DFT results

Q: What does DFT (LDA) give for Hg substituting for In in zinc-blende InAs [F-43m] (1 in 16) (remark: doubtful: it includes the strain energy of another functional's geometry)?
A: The substitution energy is 1.0 eV.

Task: estimate the DFT-PBEsol result for a (100)-oriented Hg4MgSeTe4 surface [Imm2] (film 6.8 angstroms in thickness).
Answer: VBM depth below vacuum 4.9 eV

Task: estimate the r²SCAN+rVV10 result for CoAl4NiPt4 [Amm2].
Answer: cell volume per atom 14 Å³/atom

Task: estimate the DFT-r2SCAN result for Sc substituting for Ti in Ti2Ir6B [Fm-3m] (1 in 8).
Answer: electronic DOS in a window of about ±0.4 eV centered on the Fermi energy 0.335 states/eV per atom

Task: estimate the HSE12 result for AuCs4Br3 [Cmmm].
Answer: calculated largest energy gap near the Fermi level 4.086 eV and calculated HOMO-LUMO gap 4.086 eV

Task: estimate the DFT-r2SCAN result for the neutral V_In defect (13-fold site) in In4Ir2Y5 [Pbam] (44-atom simulation cell, with respect to the elemental phases).
Answer: ΔE_f 2.3 eV

Q: What does HSE12s give for a (10-10)-oriented SnCu2Zr surface [P6_3/mmc] (film 3.7 angstroms in thickness) (remark: doubtful: it includes the strain energy of another functional's geometry)?
A: The E_surf is 1.6 J m-2.

Task: estimate the r²SCAN+rVV10 result for the Ga_Cd defect in ZnHg2CdS4 [P3m1] (site fraction 1/4).
Answer: substitution energy 0.6 eV

Task: estimate the HSEsol result for the (010) surface of Mn2HfWO8 [Cmmm] (10.5 Å film) (remark: not the ground state).
Answer: maximum local spin moment 3.524 μ_B

Q: What does DFT-r2SCAN give for a (11-20)-oriented Au6SrSi surface [R-3m] (film 10.1 angstroms in thickness)?
A: The calculated electronic band gap is 0.0 eV.

Q: What does DFT-r2SCAN give for a (11-20)-oriented ZnCa surface [R-3m] (film 8.7 angstroms in thickness)?
A: The average nearest-neighbor distance is 2.769 Å, the slab thickness between the outermost nuclei is 6.461 Å and the minimum atomic pair distance r_min is 2.455 Å.

Q: What does DFT (LDA) give for a (001) film of Sc5Si2Te2 (about 11 Å thick (on the ordered crystal's own axes), with Ga for the outermost Sc)?
A: The electronic DOS in a window of about ±0.2 eV centered on the Fermi energy is 0.762 states/eV per atom.

Task: estimate the evGW@r²SCAN result for a neutral Se vacancy (site 3 of 3) in Cd3ZnSSe3 [Pm] (32-atom cell).
Answer: calculated largest energy gap near the Fermi level 2.619 eV and calculated HOMO-LUMO gap 2.619 eV

Task: estimate the HSE06+D3 result for a sheet of Y2GeCl2 [R-3m] (3L).
Answer: EA 3.9 eV

Q: What does DFT-PBEsol give for Ni2CuAl4 [R3m]?
A: The minimum optical phonon frequency ω_min at the Γ point (imaginary modes negative) is 62.95 cm^-1.

Q: What does SCAN give for Sb substituting for Te (site 1 of 2) in Pb5SSe2Te2 [Fmm2] (1 in 6) (remark: doubtful: it includes the strain energy of another functional's geometry)?
A: The substitution energy is 1.1 eV.

Q: What does DFT-PBEsol give for BiCa2KO5 [Immm]?
A: The cell volume per atom is 15 Å³/atom.

Q: What does PET-MAD-S 1.6 (machine-learned potential) give for TiHf4N4 [I4/m]?
A: The minimum optical phonon frequency ω_min at the Γ point (imaginary modes negative) is 127.0 cm^-1.

Q: What does DFT-HSE06 give for the neutral V_B defect (3-fold site) in W2CaB6 [Immm] (supercell size: 27 atoms)?
A: The electronic DOS in a window of about ±0.4 eV centered on the Fermi energy is 0.251 states/eV per atom.

Task: estimate the DFT-HSE06 result for a (110)-oriented Cu2PdTi2 surface [P4/nmm] (film 4.5 angstroms in thickness).
Answer: calculated electronic band gap 0.0 eV

Task: estimate the DFT-HSE06 result for a (100) film of InCaN (thickness t ≈ 11 Å (ordered-cell indices), Ag substitution at the outermost In sites).
Answer: calculated electronic band gap 0.0 eV

Q: What does DFT-r2SCAN give for Au4AgCu2 [Pbam]?
A: The unit cell dimension a is 5.351 Å, the unit-cell parameter b is 10.29 Å and the cell length c is 4.223 Å.

Task: estimate the DFT-HSE06 result for Ir2S3 [Pbcn] (remark: doubtful: it includes the strain energy of another functional's geometry).
Answer: formation energy per atom -0.6 eV per atom
In experiments on it, the formation enthalpy is -56 kcal/mol (298 K).

Task: estimate the DFT-HSE06 result for CrMo2NbC2 [P3m1] (remark: doubtful: the average over energy may be far from the value at the Fermi level itself, and can even change the other way).
Answer: electronic DOS in a window of about ±0.4 eV centered on the Fermi energy 0.377 states/eV per atom

Q: What does MACE-MPA-0 (machine-learned potential) give for Sn3Pb3SeTe5 [P2/m]?
A: The minimum optical phonon frequency ω_min at the Γ point (imaginary modes negative) is -57.92 cm^-1.

Task: estimate the r²SCAN+rVV10 result for the Rb_Ba defect in PbBa2B6O12 [R-3] (site fraction 1/4).
Answer: cell spin magnetic moment 1 μ_B and maximum local spin moment 0.220 μ_B

Task: estimate the DFT-PBEsol result for the (11-20) surface of TiTaNb2C3 [R3m] (6.2 Å film).
Answer: electronic DOS in a window of about ±0.2 eV centered on the Fermi energy 0.693 states/eV per atom

Task: estimate the DFT-r2SCAN result for the (110) surface of Ru2PtCuAl2 [P4/mmm] (8.5 Å film).
Answer: average nearest-neighbor distance 2.532 Å, slab thickness between the outermost nuclei 6.726 Å and minimum atomic pair distance r_min 2.479 Å

Task: estimate the DFT-PBEsol result for a neutral Pt vacancy in Pt2Pd4B [Fddd] (28-atom cell, from the pure elements).
Answer: ΔE_f 1.5 eV

Q: What does vdW-DF-cx give for the neutral V_Ga defect in GaPtRh2Sc4 [R-3m] (supercell size: 32 atoms)?
A: The electronic DOS in a window of about ±0.4 eV centered on the Fermi energy is 0.584 states/eV per atom.

Q: What does HISS give for In3B2PAs4 [Imm2] (remark: doubtful)?
A: The calculated electronic band gap is 0.6 eV.

Task: estimate the mBJ result for Ca6SiGeN6 [R3].
Answer: electron band mass 0.91 m_e